DFT results

crystal & symmetry & system & functional & remark & E_form [eV] \\
\hline
Nb14RuPt & Cmmm & neutral Nb vacancy (VNb) (site 2 of 6), pure-element reservoirs, 32-atom supercell & DFT-PBEsol & - & 3.10 \\
Pt4GaSi & P4/mmm & neutral Si vacancy (VSi), pure-element reservoirs, 24-atom supercell & hybrid DFT (HSE06) & doubtful: it includes the strain energy of another functional's geometry & 3.97 \\
Pt9Pd2Au & P4/mmm & neutral Pt vacancy (site 2 of 4), 24-atom cell, from the pure elements & DFT (LDA) & doubtful: it includes the strain energy of another functional's geometry & 1.76 \\
NbW3Si8 & P4/mmm & neutral W vacancy (VW) (site 2 of 2), pure-element reservoirs, 48-atom supercell & MS-B86bl & doubtful: it includes the strain energy of another functional's geometry & 3.74 \\
V4W3Mn & P4/mmm & neutral V-on-Mn antisite, 32-atom cell, from the pure elements & DFT (r2SCAN) & - & 0.01 \\
Cd5HgSe4Te2 & Cm & neutral Te self-interstitial (Te_i), pure-element reservoirs, 36-atom supercell & WC & doubtful: it includes the strain energy of another functional's geometry & 1.43 \\
ScMnRh6 & Pmmm & neutral Sc-on-Mn antisite (ScMn), pure-element reservoirs, 32-atom supercell & DFT (r2SCAN) & - & -1.82 \\
Zr4AuSnC2 & P-6m2 & neutral C self-interstitial (C_i), pure-element reservoirs, 32-atom supercell & DFT (r2SCAN) & - & 0.99 \\
CrRh2Co & I4/mmm & neutral C interstitial, 32-atom cell, from the pure elements & DFT (r2SCAN) & - & 0.22 \\
BaMnAl3 & Pm-3m & neutral Al vacancy, 40-atom cell, from the pure elements & rMS-RPBEl & doubtful: it includes the strain energy of another functional's geometry & 2.06 \\
HgZn2Te3 & Pm & neutral Te interstitial, 24-atom cell, from the pure elements & DFT (LDA) & - & 2.45 \\
Ca4InSb & P4/mmm & neutral Sb-on-Ca antisite (SbCa), pure-element reservoirs, 24-atom supercell & TM & doubtful: it includes the strain energy of another functional's geometry & 0.39 \\
Ba2Pt6GaAs & R-3m & neutral Ba interstitial, 30-atom cell, from the pure elements & hybrid DFT (HSE06) & doubtful: it includes the strain energy of another functional's geometry & 1.60 \\
Hf3PtSe8 & P-3m1 & neutral Hf interstitial, 36-atom cell, from the pure elements & BEEF-vdW & doubtful: it includes the strain energy of another functional's geometry & -0.19 \\
YTlP2Se6 & P2_1 & neutral Se vacancy (VSe) (site 5 of 6), pure-element reservoirs, 40-atom supercell & hybrid DFT (HSE06) & doubtful: it includes the strain energy of another functional's geometry & 1.26 \\
Hf2PtS3Se3 & - & neutral S vacancy (VS) (site 2 of 3) in a sheet, pure-element reservoirs, 27-atom supercell & optB86b-vdW & doubtful: it includes the strain energy of another functional's geometry & 2.00 \\
Zr8C4O3 & C2/m & neutral O vacancy (VO) (site 1 of 2), pure-element reservoirs, 30-atom supercell & r2SCAN+D3(BJ)-ATM & - & 5.35 \\
NiAu5Cu6 & Cmmm & neutral Au vacancy (VAu) (site 2 of 3), pure-element reservoirs, 36-atom supercell & N12 & doubtful: it includes the strain energy of another functional's geometry & 1.75 \\
Ti3TaC2 & R-3m & neutral Ti vacancy, 24-atom cell, from the pure elements & PET-OMat-S (machine-learned potential) & - & 4.24 \\
Ga3NAs2 & C222_1 & neutral As vacancy (VAs) (site 2 of 2), pure-element reservoirs, 24-atom supercell & hybrid DFT (HSE06) & doubtful: it includes the strain energy of another functional's geometry & 2.77 \\
Mo2RhPt & P4/mmm & neutral Pt-on-Mo antisite (PtMo), pure-element reservoirs, 32-atom supercell & r2SCAN+rVV10+SOC & - & 0.22 \\
TiNbV4 & F-43m & neutral vanadium-on-Ti antisite, pure-element reservoirs, 24-atom supercell & BEEF-vdW & doubtful: it includes the strain energy of another functional's geometry & 0.17 \\
Ca3Pd2 & P4/mbm & neutral Ca vacancy (4-fold site), 30-atom cell, Pd-rich & PET-OMat-S (machine-learned potential) & - & 0.26 \\
HgZnSTe & P3m1 & neutral Te vacancy (VTe) (site 3 of 3), pure-element reservoirs, 36-atom supercell & AM05 & doubtful: it includes the strain energy of another functional's geometry & 1.74 \\
Ga2Al5Sb7 & R3m & neutral Ga vacancy (VGa) (site 2 of 2), pure-element reservoirs, 42-atom supercell & hybrid DFT (HSE06) & doubtful: it includes the strain energy of another functional's geometry & 3.16 \\
Ba3AlSn2O9 & P-3m1 & neutral Sn vacancy, 30-atom cell, from the pure elements & r2SCAN+SOC & doubtful: it includes the strain energy of another functional's geometry & 11.48 \\
Ca2PtAl3 & P6_3/mmc & neutral Pt vacancy (VPt), pure-element reservoirs, 36-atom supercell & DFT (LDA) & doubtful: it includes the strain energy of another functional's geometry & 4.10 \\
LaFeAl11 & P-1 & neutral Al vacancy (VAl) (next to 12 Al, 1 Fe and 1 La), pure-element reservoirs, 26-atom supercell & r2SCAN-L & doubtful: it includes the strain energy of another functional's geometry & 0.89 \\
InGa2Al2N5 & I4mm & neutral Al-on-Ga antisite (AlGa) (6-fold site), pure-element reservoirs, 50-atom supercell & vdW-DF2 & doubtful: it includes the strain energy of another functional's geometry & -3.31 \\
Ga5Al3P2As6 & Pm & neutral Al vacancy (VAl) (site 1 of 3), pure-element reservoirs, 32-atom supercell & r2SCAN+D3(BJ) & doubtful: it includes the strain energy of another functional's geometry & 4.35 \\
NiCr2TiO6 & R3 & neutral O vacancy (VO) (site 1 of 2), pure-element reservoirs, 40-atom supercell & DFT (r2SCAN) & - & 5.63 \\
SrAu11Cu & P-1 & neutral Au vacancy (VAu) (next to 8 Au and 2 Cu), pure-element reservoirs, 26-atom supercell & r2SCAN+SOC & doubtful: it includes the strain energy of another functional's geometry & 0.98 \\